Computed values

* Cd2AsCl (space group I-42d): PET-OMAD-S (machine-learned potential) GH 8.61 GPa, aggregate Young's modulus Y (VRH) 23.80 GPa, c11 35.97 GPa, c12 30.66 GPa, c13 30.81 GPa, c33 52.91 GPa
* SrCaBi3 (space group C2/c): MACE-MPA-0 (machine-learned potential) GH 14.45 GPa, aggregate Young's modulus Y (VRH) 38.29 GPa, highest Γ-point phonon frequency of the simulation cell 131.6 1/cm, mixing energy relative to Ca2Bi3 and Sr2Bi3 in the Immm structure 7.159 meV per atom, ν_VRH 0.325, polycrystalline longitudinal sound velocity 2.808 km/s
* monoclinic AlGa3N3P (space group Cm, monoclinic): PET-MAD-S 1.6 (machine-learned potential) GH 84.13 GPa, aggregate Young's modulus Y (VRH) 213.0 GPa, highest Γ-point phonon frequency of the simulation cell 619.3 1/cm, mixing energy relative to Ga4N3P and Al4N3P in the Cm structure -8.132 meV per atom, ν_VRH 0.266, HV (empirical estimate) 12.70 GPa
* trigonal IrLiS2 (space group P-3m1, trigonal): PET-OMat-S (machine-learned potential) GH 38.76 GPa, aggregate Young's modulus Y (VRH) 99.38 GPa, c11 192.4 GPa, c12 63.88 GPa, c13 38.88 GPa, c33 82.94 GPa
* tetragonal SiSnZr4 (space group I422, tetragonal): PET-OMat-S (machine-learned potential) GH 79.81 GPa, aggregate Young's modulus Y (VRH) 194.9 GPa, c11 206.2 GPa, c12 72.55 GPa, c13 68.60 GPa, c33 216.6 GPa
* trigonal CaMg2S3 (space group P-3m1, trigonal): PET-MAD-S 1.6 (machine-learned potential) GH 48.68 GPa, aggregate Young's modulus Y (VRH) 119.5 GPa, c11 134.8 GPa, c12 42.94 GPa, c13 40.62 GPa, c33 139.6 GPa
* ScY3Ag2 (space group P4/mmm): MACE-MPA-0 (machine-learned potential) GH 25.75 GPa, aggregate Young's modulus Y (VRH) 66.73 GPa, c11 85.84 GPa, c12 35.09 GPa, c13 44.89 GPa, c33 68.80 GPa
* monoclinic Al2B2GaN5 (space group Cm, monoclinic): PET-MAD-S 1.6 (machine-learned potential) GH 165.6 GPa, aggregate Young's modulus Y (VRH) 407.3 GPa, ν_VRH 0.230, HV (empirical estimate) 25.00 GPa, polycrystalline longitudinal sound velocity 10.66 km/s, transverse sound velocity vt of the polycrystalline aggregate 6.315 km/s
* tetragonal Rh2RuTa (space group P4/mmm, tetragonal): PET-OMat-S (machine-learned potential) GH 133.9 GPa, aggregate Young's modulus Y (VRH) 342.0 GPa, c11 360.7 GPa, c12 212.5 GPa, c13 192.3 GPa, c33 386.1 GPa
* PdInSn (space group P42/mmc): PET-MAD-S 1.6 (machine-learned potential) GH 27.65 GPa, aggregate Young's modulus Y (VRH) 74.33 GPa, c11 116.1 GPa, c12 59.46 GPa, c13 62.55 GPa, c33 114.0 GPa
* orthorhombic Rh5Ti (space group Cmmm, orthorhombic): PET-MAD-S 1.6 (machine-learned potential) GH 123.9 GPa, aggregate Young's modulus Y (VRH) 312.2 GPa, ν_VRH 0.260, polycrystalline longitudinal sound velocity 5.854 km/s, transverse sound velocity vt of the polycrystalline aggregate 3.333 km/s, Debye temperature derived from elastic moduli 458.1 K
* Fr2HfF6 (space group P-3m1): PET-MAD-S 1.6 (machine-learned potential) GH 9.24 GPa, aggregate Young's modulus Y (VRH) 23.92 GPa, c11 35.30 GPa, c12 17.30 GPa, c13 14.26 GPa, c33 20.66 GPa
* rhombohedral HgSTe3Zn3 (space group R3m, rhombohedral): Stillinger-Weber (force field) GH 21.99 GPa, aggregate Young's modulus Y (VRH) 59.14 GPa, c11 95.93 GPa, c12 51.14 GPa, c13 45.02 GPa, c33 97.53 GPa
* tetragonal BiI2LuO2 (space group P4mm, tetragonal): SevenNet-l3i5+D3(BJ) (machine-learned potential) GH 19.33 GPa, aggregate Young's modulus Y (VRH) 49.14 GPa, c11 109.1 GPa, c12 39.72 GPa, c13 14.58 GPa, c33 32.56 GPa
* orthorhombic CaO4SnSr (space group Pmc21, orthorhombic): rigid-ion Morse (force field) GH 56.18 GPa, aggregate Young's modulus Y (VRH) 144.8 GPa, highest Γ-point phonon frequency of the simulation cell 701.2 1/cm, mixing energy relative to Ca2SnO4 and Sr2SnO4 in the Pbam structure 10.71 meV per atom, ν_VRH 0.288, polycrystalline longitudinal sound velocity 6.014 km/s
* scheelite O4ScV: PET-OMAD-S (machine-learned potential) GH 46.86 GPa, aggregate Young's modulus Y (VRH) 128.6 GPa, c11 294.2 GPa, c12 139.7 GPa, c13 107.1 GPa, c33 234.4 GPa